First-principles data

Y2Ni2Te (space group P-6m2, No. 187), (0001)-plane biaxial strain: -1% by SevenNet-0 (machine-learned potential) -> lowest zone-center optical phonon frequency (negative if imaginary) 83.46 cm^-1
MgScNO (space group P4/mmm), at 7.5 GPa by GGA-PBEsol (remark: without LO-TO splitting) -> highest-frequency Γ mode without LO–TO splitting 566 cm^-1
VSbO5 (space group P4/nmm, No. 129) by rVV10 (remark: doubtful: it relaxed to a cell whose proportions differ from the given one's by over 8%) -> directional harmonic mean hole mass ⟨1/mh*⟩⁻¹ 1.672 m_0, modulus of rigidity (Hill average) 35.59 GPa, Hill-averaged Young's modulus 91.61 GPa, elastic stiffness constant C11 176.4 GPa, elastic stiffness constant C12 93.17 GPa
B5PAs3Sb (space group R3m, No. 160) by GGA-PBEsol -> lowest zone-center optical phonon frequency (negative if imaginary) 82.41 cm^-1, relative permittivity εr (electronic contribution, averaged over directions) 10.17, mean κ_lat (T = 300 K) 232.4 W/(m·K), in-plane (⊥ c) lattice thermal conductivity at room temperature 305.2 W/(m·K), orientation-averaged phonon thermal conductivity at room temperature for isotopically pure material 259.1 W/(m·K), mean long-wavelength refractive index 3.189
B2NP (space group P3m1, No. 156), (10-10)-plane biaxial strain: +2% by r²SCAN -> strain energy per atom 12.18 meV per atom, average in-plane normal stress (+ tensile, − compressive) 11.01 GPa
half-Heusler ZrNiGe (space group F-43m), +1.5% biaxial strain in the (001) plane by HSE06 -> theoretical minimum vertical band gap 1.353 eV, strain energy per atom 6.612 meV per atom, average in-plane normal stress (+ tensile, − compressive) 4.235 GPa
MgHgTe2 (space group C2/m, No. 12) by r²SCAN (remark: without LO-TO splitting) -> highest-frequency Γ mode without LO–TO splitting 226 cm^-1
Ge3Si5 (space group R3m), -0.8% uniaxial strain along [0001] by HSE12s -> volume 20.9 Å³ per atom
Cu3Ge (space group Pm-3m) by r²SCAN -> elastic stiffness constant C44 59.91 GPa, Poisson's ratio (Voigt–Reuss–Hill average) 0.343, vL (polycrystal) 4.872 km/s, transverse sound velocity vt of the polycrystalline aggregate 2.384 km/s, Debye temperature derived from elastic moduli 344.3 K
Nb3Ir5 (space group Amm2, No. 38) by MS2 -> near-Fermi-level density of states (DOS, window half-width ≈ 0.2 eV) 0.632 states/eV per atom
ZrSnTe (space group P4/nmm, No. 129) by PET-OMat-S (machine-learned potential) -> heat of formation -0.69 eV atom⁻¹
Rb2NaInBr4 (space group P2/m, No. 10) by MACE-MPA-0 (machine-learned potential) (remark: without LO-TO splitting) -> highest-frequency Γ mode without LO–TO splitting 111 cm^-1
AgCuC2 (space group C2/m, No. 12), lattice parameters set to AgCuO2 values by GGA-PBEsol -> mean NN distance 1.988 Å, mean bond length between the C site and its 2 nearest neighbours 1.680 Å
Cs2ZnSnTe4 (space group I-42m, No. 121) by HLE17 -> theoretical E_gap 1.33 eV
HgZnS2 (space group I-42d, No. 122), at p = 4.5 GPa by GGA-PBEsol (remark: without LO-TO splitting) -> highest-frequency Γ mode without LO–TO splitting 352 cm^-1
MoCo2 (space group Cmcm, No. 63) by r²SCAN+rVV10 -> volume 11.7 Å³ per atom